Computed values

Calculations on the gas-phase ion-pair formation e⁻ + NbOCl → NbCl⁺ + O⁻ + e⁻ with B2GP-PLYP-D3(BJ)//ωB97X-D3(BJ) (remark: not checked against measurements) yield a reaction threshold energy from thermochemistry at 0 K of 13.46 eV.